First-principles data

| Formula | Space group | Case | Functional | Remark | Result |
|---|---|---|---|---|---|
| As2IrSc6 | No. 189 | (10-10) surface, film thickness 12.6 Å | GGA-PBEsol | - | work function Φ 3.1 eV |
| ZnSiO3 | Ibam | Cu substituting for Zn, 1 in 8 | GGA-PBEsol | - | net magnetic moment of the simulation cell (spin only) 1 Bohr magnetons; max. atomic spin moment m_s 0.642 Bohr magnetons |
| AuBaSbTe3 | No. 11 | - | GGA-PBEsol | - | calculated minimum direct band gap 0.387 eV |
| CdS7Zn6 | No. 160 | neutral interstitial hydrogen, periodic cell with 42 atoms | vdW-DF-cx | doubtful: the moment doesn't fit the electron count, so bands are partly filled on this k-mesh | net magnetic moment of the simulation cell (spin only) 0.875 Bohr magnetons; max. atomic spin moment m_s 0.288 Bohr magnetons |
| Bi3S6Sb | - | (110) slab, ~8 Å thick, indexed on the ordered crystal's axes, outermost S replaced by O | GGA-PBEsol | - | IP 4.9 eV |
| Ga6Mn5 | No. 71 | (001) surface, film thickness 17.7 Å | HSE12 | - | magnetic moment 1.7 Bohr magnetons per atom |
| γ-MoC | P-6m2 | Sb substituting for Mo, 1 in 18 | HSE | - | DOS within ~0.4 eV of E_F 0.197 states/eV per atom |
| gasparite-(La) (AsLaO4) | - | neutral arsenic vacancy, periodic cell with 24 atoms | GGA-PBEsol | - | net magnetic moment of the simulation cell (spin only) 1 Bohr magnetons; max. atomic spin moment m_s 0.290 Bohr magnetons |
| Cd2S4SeZn3 | No. 44 | (100) surface, film thickness 7.9 Å | GGA-PBEsol | - | surface energy σ 0.4 J/m^2 |
| Zr3NbC4 | Cmmm | - | MS-B86bl | - | DOS within ~0.4 eV of E_F 0.242 states/eV per atom |
| GeHf2NiSi | No. 12 | (010) surface, film thickness 7.7 Å | HSE | doubtful: it includes the strain energy of another functional's geometry | surface energy σ 2.4 J/m^2 |
| RaPdO3 | P63mc | neutral Ra vacancy, 30-atom cell, from the pure elements | DFT-LDA | doubtful: it includes the strain energy of another functional's geometry | formation energy 8.5 eV |
| CaPtSn | No. 189 | (10-10) surface, film thickness 12.7 Å | HSE | - | DOS within ~0.2 eV of E_F 0.379 states/eV per atom |
| AlCu4Ti2W | No. 11 | - | OFR2 | - | calculated bandgap 0.0 eV |
| Ti4Ru5Ga | P4/mmm | - | HSE12s | - | DOS within ~0.2 eV of E_F 0.178 states/eV per atom |
| Hf3Ta2Ga3 | P-31m | neutral Ga vacancy, 48-atom cell | r²SCAN | - | avg. 1NN radial relaxation around the defect (+ outward, − inward) -0.034 Å; greatest distance moved by any host atom 0.105 Å |
| Bi8La4Ni3 | No. 115 | lead incorporated on the bismuth sublattice (site 2 of 4), 1/16 substitution | r²SCAN+rVV10+SOC | doubtful: it includes the strain energy of another functional's geometry | substitution energy 0.4 eV |
| Se6Sn2Ta | No. 148 | - | rev-vdW-DF2 | - | DOS within ~0.4 eV of E_F 0.418 states/eV per atom |
| C3OSc8Se3 | No. 166 | phosphorus incorporated on the carbon sublattice, 1/6 substitution | HSE | - | substitution energy -0.8 eV |
| GeKLaSe4 | No. 4 | neutral lanthanum vacancy, 28-atom supercell, elemental reference states | mBEEF | doubtful: it includes the strain energy of another functional's geometry | formation energy 8.1 eV |
| CuGaPt2Sr | No. 119 | (100) surface, film thickness 8.3 Å | PBEsol+SOC | - | DOS within ~0.2 eV of E_F 0.506 states/eV per atom |
| hexagonal perovskite Ba5Nb4O15 | - | - | WC | doubtful: it includes the strain energy of another functional's geometry | formation energy from the elements -3.0 eV per atom |
| BaCaAu2 | Fm-3m | neutral Au-on-Ca antisite, 32-atom cell, from the pure elements | GGA-PBEsol | - | formation energy 1.0 eV |
| Tl2HgSiTe4 | I-42m | (001) surface, 10.5 Å film | HSE | - | work function Φ 5.2 eV |